Calculated properties

At the B2GP-PLYP-D3(BJ)//ωB97X-D3(BJ) level, the gas-phase dissociative electron attachment e⁻ + MoCp(CO)2 → Mo(CO)2⁻ + Cp (remark: not checked against measurements) shows a thermochemical threshold energy at 0 K of 3.27 eV. According to rev-vdW-DF2, CO2 adsorbed on Ni(111) has a O-C bond length within the adsorbate of 1.17 Å. At the DD-PBE0 on HSE06 geometries level, a N interstitial in diamond cubic elemental silicon in Fd3̄m, No. 227 (charge 0, spin 1/2, about Cs symmetry, nucleus: Si with 4 Si at 2.37 to 2.46 Å, 3.29 Å from the atom with the most spin) (remark: the isotropic part lacks core polarization) shows an isotropic ²⁹Si hyperfine coupling a of -89.3 MHz and an axial ²⁹Si hyperfine coupling b (A∥ = a + 2b) of 3.08 MHz. At the RPBE at r²SCAN's lattice level, La on the Al site paired with a H interstitial in α-aluminium oxide (charge -1, C1 symmetry, local vibrational mode: the 3rd highest of 3) shows a harmonic wavenumber (80-site cell, one k-point) of 1185 cm-1. According to scalar-relativistic r²SCAN, an isolated Se⁰–Sn⁰ atom pair (lowest electronic state found, unrestricted calculation) has an expectation value of S² (1.3 Å apart) of 0.00, an expectation value of S² (1.4 Å apart) of 0.00, an expectation value of S² (1.5 Å apart) of 0.00, an expectation value of S² (1.6 Å apart) of 0.00, an expectation value of S² (1.8 Å apart) of 0.00 and an expectation value of S² (2 Å apart) of 0.00. At the DFT-r2SCAN level, a Ga atom (bonded to 4 O; 3.10 Å from the defect) at interstitial H (charge +1; as a hydroxyl; nearest metals Zn at 2.5 Å, Zn at 2.5 Å, In at 2.6 Å, Zn at 2.7 Å and In at 2.7 Å) in amorphous In-Ga-Zn oxide (In:Ga:Zn = 1:1:4) (remark: not checked against measurements; a learned potential made the glass; includes a lasting rearrangement of the glass; without the cell's charged background, about 0.2 eV higher per unit of positive charge; with the core hole its sign may differ) shows an initial-state Ga 1s binding-energy shift (relative to its element's mean in the defect-free film) of -0.22 eV and an initial-state Ga 1s binding-energy shift (relative to the same atom without the defect) of -0.01 eV. At the DFT-r2SCAN level, B segregant at the O-terminated Ir(111)/SiO₂(0001) coincidence interface (SiO₂ as α-quartz) (most stable site, solute coverage 1 atom per 0.83 nm², 13:4 coincidence cell, 13.9° rotation, SiO₂ strained -0.4% and -0.4%) (remark: an idealized interface, with no sites tried inside the SiO2; the partner has distorted; a lower, rearranged form isn't counted) shows a shortest B-O distance from the solute of 1.36 Å, a Bader charge of the B solute of 1.84 e and a Voronoi volume of the B solute of 9.6 Å³. According to optB88-vdW on rev-vdW-DF2 geometries, an ordered monolayer of the sulfonic acid C4H10O3S (R-SO3H → RSO3* + ½ H2, R = butyl) on pristine (0001) facet of Ru (coverage 4.54 molecules nm⁻², 2 per surface cell) (remark: not checked against measurements) has a reaction energy per molecule (from the uncoated surface and the gas, negative if favourable) of -2.27 eV.